## Ga$_3$MgNi$_4$ (10$\bar{1}$0) surface (R$\bar{3}$m, #166), 5.9 Å slab
HSE06 results
remark: doubtful: it includes the strain energy of another functional's geometry
surface energy: 1.63 J/m2

## Al$_4$RhRu$_3$ (P4/mmm, #123)
HISS results
remark: doubtful
density of states within about 0.4 eV of the Fermi level: 0.398 states/eV per atom

## Br$_3$Cs (11$\bar{2}$0) surface (R$\bar{3}$m, #166), 12.8 Å slab
r2SCAN+D3(BJ)-ATM+SOC results
ionization energy: 6.41 eV

## SrY$_3$Zn$_4$ (P4/mmm, #123), $\mathrm{Zn_{Sr}}^{0}$ defect, relative to the pure elements, supercell of 32 atoms
PBEsol results
defect formation energy: 0.56 eV

## K6CuSi2O8 (P-1)
r²SCAN results
largest spin moment on one atom: 0.610 μB

## CuO$_3$Si (Pmma, #51), $\mathrm{Ag_{Cu}}$ defect, substituted fraction x = 1/8
TASK results
remark: not the ground state; doubtful: the moment doesn't fit the electron count, so bands are partly filled on this k-mesh
net spin moment of the cell: 6.905 μB
largest spin moment on one atom: 0.694 μB

## CoCu$_2$Ni$_3$ (P4mm, #99)
PBEsol results
transverse speed of sound in a polycrystal: 3.088 km/s
elastic Debye temperature: 467.1 K

## Ga$_5$HfMg$_2$ (P$\bar{1}$, #2), $\mathrm{Ga_{i}}^{0}$ defect, relative to the pure elements, supercell of 32 atoms
PET-OMAD-S (machine-learned potential) results
defect formation energy: 1.10 eV

## NiS$_2$ (100) surface (Pnnm, #58), 13.6 Å slab
SOGGA results
remark: doubtful: it includes the strain energy of another functional's geometry
surface energy: 0.77 J/m2

## Rb2Mg3GeP4 (C222), S substituting for P, 1 in 16
vdW-DF2 results
remark: doubtful: it includes the strain energy of another functional's geometry
substitution energy: -1.73 eV

## RuTa$_2$ (001) surface (I4/mmm, #139), 4.8 Å slab
r²SCAN results
mean distance to the nearest neighbour: 2.626 Å
distance between the film's outermost nuclei: 2.710 Å
shortest distance between two atoms: 2.626 Å

## Hf$_3$NbV$_8$ (Cm, #8), $\mathrm{H_{i}}^{0}$ defect, 36-atom host supercell
HSE06 results
remark: doubtful: the cells may differ in a second way, such as a distortion that only some of them made, so their differences needn't come from the stated change
density of states within about 0.4 eV of the Fermi level: 1.148 states/eV per atom